RuTeSe (P2₁3) was studied in AMSET without the carriers' screening of phonons (r2SCAN's bands fitted to HSE06's, with spin-orbit coupling), where its p-type carrier mobility at 600 K computed with AMSET equals 17 cm2/V·s, its AMSET power factor S²σ at optimal hole doping at 600 K equals 45.2 μW/(cm K²), its AMSET-predicted Seebeck coefficient α at nh = 10¹⁹ cm⁻³ and T = 600 K equals 565 μV K⁻¹, its p-type zT_max at 600 K for an assumed κ_lat equals 1.48, its second-best-axis μp at 600 K computed with AMSET equals 17 cm2/V·s and its inverse hole lifetime due to polar phonons in the impurity-free crystal at 600 K equals 46.5 per ps.

ZnSeO₃·H₂O (P2₁/c) was studied in AMSET without the carriers' screening of phonons (r2SCAN's bands fitted to HSE06's, with spin-orbit coupling), where its p-type carrier mobility at 600 K computed with AMSET equals 1 cm2/V·s, its AMSET power factor S²σ at optimal hole doping at 600 K equals 2.0 μW/(cm K²), its AMSET-predicted Seebeck coefficient α at nh = 10¹⁹ cm⁻³ and T = 600 K equals 562 μV K⁻¹, its p-type zT_max at 600 K for an assumed κ_lat equals 0.11, its second-best-axis μp at 600 K computed with AMSET equals 1 cm2/V·s and its inverse hole lifetime due to polar phonons in the impurity-free crystal at 600 K equals 767.7 per ps.

delafossite CuGaO₂ (R3̄m) was studied in AMSET without the carriers' screening of phonons (r2SCAN's bands fitted to HSE06's, with spin-orbit coupling), where its p-type carrier mobility at 600 K computed with AMSET equals 3 cm2/V·s, its AMSET power factor S²σ at optimal hole doping at 600 K equals 16.0 μW/(cm K²), its AMSET-predicted Seebeck coefficient α at nh = 10¹⁹ cm⁻³ and T = 600 K equals 607 μV K⁻¹, its p-type zT_max at 600 K for an assumed κ_lat equals 0.74, its second-best-axis μp at 600 K computed with AMSET equals 4 cm2/V·s and its inverse hole lifetime due to polar phonons in the impurity-free crystal at 600 K equals 227.3 per ps.

ordered BeSn₀.₅Ge₀.₅As₂ (I4̄) was studied in AMSET without the carriers' screening of phonons (r2SCAN's bands fitted to HSE06's, with spin-orbit coupling), where its p-type carrier mobility at 600 K computed with AMSET equals 173 cm2/V·s, its AMSET power factor S²σ at optimal hole doping at 600 K equals 40.2 μW/(cm K²), its AMSET-predicted Seebeck coefficient α at nh = 10¹⁹ cm⁻³ and T = 600 K equals 340 μV K⁻¹, its p-type zT_max at 600 K for an assumed κ_lat equals 1.06, its second-best-axis μp at 600 K computed with AMSET equals 181 cm2/V·s and its inverse hole lifetime due to polar phonons in the impurity-free crystal at 600 K equals 23.2 per ps.

Within AMSET without the carriers' screening of phonons (r2SCAN's bands fitted to HSE06's, with spin-orbit coupling), Bi₂OS₂ (P4/nmm) is found to have a p-type carrier mobility at 600 K computed with AMSET of 47 cm2/V·s, an AMSET power factor S²σ at optimal hole doping at 600 K of 17.6 μW/(cm K²), an AMSET-predicted Seebeck coefficient α at nh = 10¹⁹ cm⁻³ and T = 600 K of 347 μV K⁻¹, a p-type zT_max at 600 K for an assumed κ_lat of 0.74, a second-best-axis μp at 600 K computed with AMSET of 70 cm2/V·s and an inverse hole lifetime due to polar phonons in the impurity-free crystal at 600 K of 149.8 per ps.

chalcopyrite AgGaSe₂ was studied in AMSET without the carriers' screening of phonons (r2SCAN's bands fitted to HSE06's, with spin-orbit coupling), where its p-type carrier mobility at 600 K computed with AMSET equals 16 cm2/V·s, its AMSET power factor S²σ at optimal hole doping at 600 K equals 9.3 μW/(cm K²), its AMSET-predicted Seebeck coefficient α at nh = 10¹⁹ cm⁻³ and T = 600 K equals 387 μV K⁻¹, its p-type zT_max at 600 K for an assumed κ_lat equals 0.37, its second-best-axis μp at 600 K computed with AMSET equals 14 cm2/V·s and its inverse hole lifetime due to polar phonons in the impurity-free crystal at 600 K equals 135.8 per ps.

orthorhombic LiInS₂ was studied in AMSET without the carriers' screening of phonons (r2SCAN's bands fitted to HSE06's, with spin-orbit coupling), where its p-type carrier mobility at 600 K computed with AMSET equals 3 cm2/V·s, its AMSET power factor S²σ at optimal hole doping at 600 K equals 5.8 μW/(cm K²), its AMSET-predicted Seebeck coefficient α at nh = 10¹⁹ cm⁻³ and T = 600 K equals 488 μV K⁻¹, its p-type zT_max at 600 K for an assumed κ_lat equals 0.28, its second-best-axis μp at 600 K computed with AMSET equals 3 cm2/V·s and its inverse hole lifetime due to polar phonons in the impurity-free crystal at 600 K equals 324.7 per ps.

Within AMSET without the carriers' screening of phonons (r2SCAN's bands fitted to HSE06's, with spin-orbit coupling), K₂PdSe₂ (Immm) is found to have a p-type carrier mobility at 600 K computed with AMSET of 6 cm2/V·s, an AMSET power factor S²σ at optimal hole doping at 600 K of 8.3 μW/(cm K²), an AMSET-predicted Seebeck coefficient α at nh = 10¹⁹ cm⁻³ and T = 600 K of 471 μV K⁻¹, a p-type zT_max at 600 K for an assumed κ_lat of 0.40, a second-best-axis μp at 600 K computed with AMSET of 4 cm2/V·s and an inverse hole lifetime due to polar phonons in the impurity-free crystal at 600 K of 323.1 per ps.

Within AMSET without the carriers' screening of phonons (r2SCAN's bands fitted to HSE06's, with spin-orbit coupling), BaSiN₂ (Cmce) is found to have a p-type carrier mobility at 600 K computed with AMSET of 3 cm2/V·s, an AMSET power factor S²σ at optimal hole doping at 600 K of 3.7 μW/(cm K²), an AMSET-predicted Seebeck coefficient α at nh = 10¹⁹ cm⁻³ and T = 600 K of 444 μV K⁻¹, a p-type zT_max at 600 K for an assumed κ_lat of 0.19, a second-best-axis μp at 600 K computed with AMSET of 3 cm2/V·s and an inverse hole lifetime due to polar phonons in the impurity-free crystal at 600 K of 493.9 per ps.

Within AMSET without the carriers' screening of phonons (r2SCAN's bands fitted to HSE06's, with spin-orbit coupling), Ba3BiN (P63/mmc) is found to have a p-type carrier mobility at 600 K computed with AMSET of 28 cm2/V·s, an AMSET power factor S²σ at optimal hole doping at 600 K of 4.5 μW/(cm K²), an AMSET-predicted Seebeck coefficient α at nh = 10¹⁹ cm⁻³ and T = 600 K of 272 μV K⁻¹, a p-type zT_max at 600 K for an assumed κ_lat of 0.22, a second-best-axis μp at 600 K computed with AMSET of 32 cm2/V·s and an inverse hole lifetime due to polar phonons in the impurity-free crystal at 600 K of 184.1 per ps.

Within AMSET without the carriers' screening of phonons (r2SCAN's bands fitted to HSE06's, with spin-orbit coupling), orthorhombic perovskite BiInO₃ (Pna2₁) is found to have a p-type carrier mobility at 600 K computed with AMSET of 1 cm2/V·s, an AMSET power factor S²σ at optimal hole doping at 600 K of 2.8 μW/(cm K²), an AMSET-predicted Seebeck coefficient α at nh = 10¹⁹ cm⁻³ and T = 600 K of 596 μV K⁻¹, a p-type zT_max at 600 K for an assumed κ_lat of 0.16, a second-best-axis μp at 600 K computed with AMSET of 0.0 cm2/V·s and an inverse hole lifetime due to polar phonons in the impurity-free crystal at 600 K of 756.4 per ps.

Within AMSET without the carriers' screening of phonons (r2SCAN's bands fitted to HSE06's, with spin-orbit coupling), wurtzite-derived BeSiN₂ is found to have a p-type carrier mobility at 600 K computed with AMSET of 9 cm2/V·s, an AMSET power factor S²σ at optimal hole doping at 600 K of 10.4 μW/(cm K²), an AMSET-predicted Seebeck coefficient α at nh = 10¹⁹ cm⁻³ and T = 600 K of 497 μV K⁻¹, a p-type zT_max at 600 K for an assumed κ_lat of 0.50, a second-best-axis μp at 600 K computed with AMSET of 7 cm2/V·s and an inverse hole lifetime due to polar phonons in the impurity-free crystal at 600 K of 95.0 per ps.

Within AMSET without the carriers' screening of phonons (r2SCAN's bands fitted to HSE06's, with spin-orbit coupling), Rh₂Sn₃S₃ (R3̄) is found to have a p-type carrier mobility at 600 K computed with AMSET of 130 cm2/V·s, an AMSET power factor S²σ at optimal hole doping at 600 K of 9.7 μW/(cm K²), an AMSET-predicted Seebeck coefficient α at nh = 10¹⁹ cm⁻³ and T = 600 K of 221 μV K⁻¹, a p-type zT_max at 600 K for an assumed κ_lat of 0.42, a second-best-axis μp at 600 K computed with AMSET of 126 cm2/V·s and an inverse hole lifetime due to polar phonons in the impurity-free crystal at 600 K of 45.8 per ps.

wurtzite-stannite Cu₂ZnGeS₄ (Pmn2₁) (temperature: 600, bands: hse06, carriers: holes, doping: 19) was studied in AMSET without the carriers' screening of phonons (r2SCAN's bands fitted to HSE06's, with spin-orbit coupling), where its p-type carrier mobility at 600 K computed with AMSET equals 19 cm2/V·s, its second-best-axis μp at 600 K computed with AMSET equals 11 cm2/V·s, its Fröhlich scattering fraction for holes in the impurity-free crystal at 600 K equals 95 %, its inverse hole lifetime due to polar phonons in the impurity-free crystal at 600 K equals 92.8 per ps, its hole drift mobility μ computed using AMSET at a carrier density of 10¹⁹ cm⁻³ and 600 K equals 13 cm2/V·s and its electrical conductivity σ computed with AMSET for 10¹⁹ cm⁻³ hole doping at 600 K equals 21 S/cm.

Within AMSET without the carriers' screening of phonons (r2SCAN's bands fitted to HSE06's, with spin-orbit coupling), ZnInAsSe (Pmn2₁) (temperature: 600, bands: hse06, carriers: holes, doping: 19) is found to have a p-type carrier mobility at 600 K computed with AMSET of 44 cm2/V·s, a second-best-axis μp at 600 K computed with AMSET of 22 cm2/V·s, a Fröhlich scattering fraction for holes in the impurity-free crystal at 600 K of 90 %, an inverse hole lifetime due to polar phonons in the impurity-free crystal at 600 K of 90.7 per ps, a hole drift mobility μ computed using AMSET at a carrier density of 10¹⁹ cm⁻³ and 600 K of 36 cm2/V·s and an electrical conductivity σ computed with AMSET for 10¹⁹ cm⁻³ hole doping at 600 K of 58 S/cm.

Within AMSET without the carriers' screening of phonons (r2SCAN's bands fitted to HSE06's, with spin-orbit coupling), ScNbNi₂Sn₂ (R3m) is found to have a p-type carrier mobility at 600 K computed with AMSET of 27 cm2/V·s, an AMSET power factor S²σ at optimal hole doping at 600 K of 55.8 μW/(cm K²), an AMSET-predicted Seebeck coefficient α at nh = 10¹⁹ cm⁻³ and T = 600 K of 485 μV K⁻¹, a p-type zT_max at 600 K for an assumed κ_lat of 1.41, a second-best-axis μp at 600 K computed with AMSET of 40 cm2/V·s and an inverse hole lifetime due to polar phonons in the impurity-free crystal at 600 K of 42.1 per ps.